a Ge dangling bond (backed by two Si and one Ge) near the interface of SiO2 on relaxed Si0.25Ge0.75(001) (0.9 Å into the Si0.25Ge0.75 from interface 1, total charge 0, reaction: Ge• + HF → Ge-F + H) was studied in HSE06 (remark: one path at one site in one model; an end point may not be fully relaxed; not checked against measurements), where its ΔE_rxn (separated reactants → separated products) equals 1.09 eV.

Within RPBE, an N dangling bond with three Ga back bonds close to the interface of HfO₂ on (0001) GaN (1.1 Å into the GaN from interface 2, the N face, (000-1), of GaN against HfO2, total charge 0, reaction: N• + H2 → N-H + H) (remark: one path at one site in one model; not checked against measurements) is found to have a ΔE_rxn (separated reactants → separated products) of 0.27 eV.

Within HSE06, an In dangling bond (backed by two As and one O) near the interface of HfO2 on In-terminated InAs(001) (0.3 Å into the InAs from interface 1, the upper cation-terminated (001) face of InAs against HfO2, total charge 0, reaction: In• + HCl → In-Cl + H) (remark: one path at one site in one model; an end point may not be fully relaxed; not checked against measurements) is found to have a ΔE_rxn (separated reactants → separated products) of 1.22 eV.

Within r2SCAN, the (Ge)(O)(Si)Si dangling-bond center, with the DB on the central Si, near the SiO₂/Si₀.₅Ge₀.₅(001) interface (Si₀.₅Ge₀.₅ coherently strained to Si) (0.7 Å into the Si0.5Ge0.5 from interface 2, total charge 0, reaction: Si• + H2 → Si-H + H) (remark: one path at one site in one model; the same calculation in HSE06 missed its lab check) is found to have a ΔE_rxn (separated reactants → separated products) of 1.32 eV.

a near-interface Si dangling bond backed by three C, SiO₂ on the polar faces of 4H-SiC, model 3 (0.6 Å into the 4H-SiC from interface 1, the Si face, (0001), of 4H-SiC against SiO2, total charge 0, reaction: Si• + HCl → Si-Cl + H) was studied in HSE06 (remark: one path at one site in one model; not checked against measurements), where its ΔE_rxn (separated reactants → separated products) equals 0.18 eV.

Within r2SCAN+rVV10, a Si dangling bond (backed by two Si and one O) near the interface of HfO2 on Si(001) (0.4 Å into the Si from interface 1, the upper (001) face of Si against HfO2, total charge 0, reaction: Si• + H2 → Si-H + H) (remark: one path at one site in one model; the same calculation in HSE06 missed its lab check) is found to have a ΔE_rxn (separated reactants → separated products) of 1.01 eV.

A Si dangling bond (backed by three Si, a centre of the Pb family) near the interface of Si(110) with a SiO₂ interlayer beneath HfO₂ (0.8 Å into the Si from interface 4, the lower (110) face of Si against SiO2, total charge 0, reaction: Si• + H2 → Si-H + H) was studied in r2SCAN (remark: one path at one site in one model; the same calculation in HSE06 missed its lab check), where its ΔE_rxn (separated reactants → separated products) equals 1.28 eV.

a Ge dangling bond back-bonded to three Ge atoms near the GeO₂/Ge(111) interface (0.9 Å into the Ge from interface 2, total charge 0, reaction: Ge• + H2 → Ge-H + H) was studied in HISS (remark: one path at one site in one model; not checked against measurements), where its ΔE_rxn (separated reactants → separated products) equals 1.34 eV.